1. TbGeBi(001) surface in Cmcm: r2SCAN+rVV10 (remark: perhaps lowered by a distortion) specific surface energy 0.83 J m⁻²
2. YNi₂Si₂(103) surface in I4/mmm, without spin polarization: r²SCAN specific surface energy 1.58 J m⁻²
3. PbGe₇(210) surface in P-43m: r²SCAN specific surface energy 0.84 J m⁻²
4. Zr9C4O2 in P-3c1, (10-10) surface: r²SCAN specific surface energy 2.02 J m⁻²
5. BiCu₁₆Al₁₅Se₁₆S₁₆(201) surface in C2: r²SCAN specific surface energy 0.50 J m⁻²
6. Ni₂V₂O₇ (nickel pyrovanadate) in P2₁/c, (010)-oriented surface: r2SCAN+U specific surface energy 0.72 J m⁻²
7. BaCu4As2 in R-3m, (10-17) surface: r²SCAN specific surface energy 0.75 J m⁻²
8. In7SbSe20 in Cm, (010) surface: r2SCAN+rVV10 specific surface energy 0.47 J m⁻²
9. Sr₈Zr₇VO₂₄(1-10) surface in P-1: r²SCAN specific surface energy 1.32 J m⁻²
10. Ta₂MnFe₃(20-21) surface in P6₃/mmc: r²SCAN specific surface energy 2.80 J m⁻²
11. Ba₂Ti₁₁O₂₄(11-1) surface in P-1: r²SCAN specific surface energy 0.71 J m⁻²
12. PbTe₂(02-21) surface in P-3m1: r2SCAN+rVV10 (remark: perhaps lowered by a distortion) specific surface energy 0.13 J m⁻²
13. CaNbO₃(120) surface in Pnma: GGA-PBEsol specific surface energy 1.30 J m⁻²
14. Co7InN2 in Fm-3m, (111) surface: r²SCAN specific surface energy 1.61 J m⁻²
15. K₃OCl(101) surface in Pnma: r2SCAN+rVV10 specific surface energy 0.33 J m⁻²
16. PtHfTe₄(013) surface in Pmn2₁: r2SCAN+D4 (remark: perhaps lowered by a distortion) specific surface energy 0.32 J m⁻²
17. BiAs (bismuth arsenide) in R3m, (11-20)-oriented surface: r2SCAN+rVV10 specific surface energy 0.73 J m⁻²
18. Hf₃Al₃C(111) surface in Fd-3m: r²SCAN specific surface energy 1.84 J m⁻²
19. MgZn₇Sn₈As₁₆(100) surface in I-4: r²SCAN (remark: may be polar) specific surface energy 0.76 J m⁻²
20. α-cesium perrhenate(114) surface: r²SCAN specific surface energy 0.14 J m⁻²
21. Sc in Fm-3m, (100) surface: r²SCAN specific surface energy 1.15 J m⁻²
22. BaSnP(111) surface in P4/nmm: r²SCAN specific surface energy 0.46 J m⁻²
23. V2Mo13 in P-1, (011) surface: r²SCAN specific surface energy 3.33 J m⁻²
24. CuSbS₂ (copper antimony disulfide) in Pnma, (101)-oriented surface: r²SCAN specific surface energy 0.31 J m⁻²